DFT results

Compound; Symmetry; Case; Functional; Remark; Result; experimental value
orthorhombic ordered Ga0.2Al0.8As0.2Sb0.8; #44; -; r2SCAN; -; formation energy -0.30 eV/atom; -
monoclinic ZrNb3Fe4P4; #6; -; PBEsol; -; "longitudinal speed of sound in a polycrystal 7.581 km/s; transverse speed of sound in a polycrystal 4.304 km/s; elastic Debye temperature 610.8 K"; -
MgCr3Fe2O8; R3m; neutral Fe vacancy (6-fold site), 28-atom cell; PBEsol; -; "density of states within about 0.4 eV of the Fermi level 0.449 states/eV per atom; spin polarisation near the Fermi level 38.41 %; net spin moment of the cell 11.65 μB; largest spin moment on one atom 3.652 μB"; -
monoclinic Sr2AgAl(010) surface; #11; thickness t = 4.7 Å; r2SCAN+SOC; -; work function 2.69 eV; -
tetragonal U3Si(101) surface; -; thickness t = 4.8 Å; HSE06; -; work function 3.57 eV; -
Cu4GaTe5; R3m; (11-20) surface, 8.3 Å film; r2SCAN; -; "mean distance to the nearest neighbour 2.515 Å; distance between the film's outermost nuclei 7.289 Å; shortest distance between two atoms 2.472 Å"; -
tetragonal Y4SnBi2; #122; In-on-Sn substitution (In(Sn)), 1/4 substitution; HSE06; -; substitution energy 0.71 eV; -
trigonal LaAgSe2O8; #164; -; r2SCAN; -; formation energy -1.37 eV/atom; -
orthorhombic CdHgAsBr; #51; sheet, N = 2 layers; SG4; -; ionization energy 5.40 eV; -
tetragonal ScTa4Fe5(101) surface; #123; thickness t = 8.9 Å; HSE06; doubtful; work function 3.89 eV; -
monoclinic Zr2TaSnSe8; #6; sheet, N = 2 layers; r2SCAN+D3(BJ); -; cleavage energy 0.38 J/m2; -
monoclinic ZrSnSe4; #11; sheet, N = 2 layers; LDA; -; mean electron effective mass 0.56 m_e; -
RuCoNiCu2Al5; Amm2; -; SevenNet-l3i5 (machine-learned potential); -; formation energy -0.53 eV/atom; -
orthorhombic GdF3; -; -; HSE06; -; computed band gap 9.77 eV; GdF3 (Pnma): band gap 11.0 eV (film)
TaSi2C3; Cm; neutral Ta vacancy (site 1 of 2), 36-atom cell, from the pure elements; HSE06; doubtful: it includes the strain energy of another functional's geometry; formation energy 1.88 eV; -
monoclinic PtAuAg2; #12; -; EAM (force field); without LO-TO splitting; highest zone-center phonon frequency 204 cm-1; -
NiPSe3; R-3; -; PBEsol+DMFT; not the ground state; "largest lasting moment of a d shell in the paramagnet 1.799 μB; largest instantaneous moment of a d shell 1.866 μB"; -
Y6RuIn2; P31m; Sn substituting for In, 1 in 6; r2SCAN; -; "lattice constant a 8.515 Å; lattice constant c 3.990 Å; mean distance from the doped site to its 9 nearest neighbours 3.233 Å; change in volume per atom -0.069 %"; -
trigonal CsScHgF6; #149; neutral interstitial O (O(i)), 27-atom host supercell, chemical potentials taken from the elemental phases; HSE06; -; formation energy 2.37 eV; -
hexagonal NbMoSe2Te2; #187; Fe-on-Nb substitution (Fe(Nb)), 1/4 substitution; PBEsol; -; density of states within about 0.4 eV of the Fermi level 0.418 states/eV per atom; -
monoclinic ordered Ba0.5Ca1.5PdO3; #5; -; r2SCAN; doubtful; mean electron effective mass 0.76 m_e; -
tetragonal Mg5Rh4Pd; #123; -; PBEsol; -; "density of states within about 0.2 eV of the Fermi level 0.516 states/eV per atom; shear modulus (Hill average) 60.98 GPa; Young's modulus (Hill average) 157.2 GPa; elastic constant C11 181.0 GPa; elastic constant C12 96.53 GPa; elastic constant C13 96.08 GPa"; -
tetragonal CeC2(110) surface; -; thickness t = 10.5 Å; MS1; doubtful: it includes the strain energy of another functional's geometry; surface energy 0.70 J/m2; -
rhombohedral Ni(10-11) surface; #166; thickness t = 10.5 Å; SevenNet-l3i5 (machine-learned potential); -; surface energy 2.06 J/m2; Ni (Fm-3m): mean surface energy 1.9 J/m²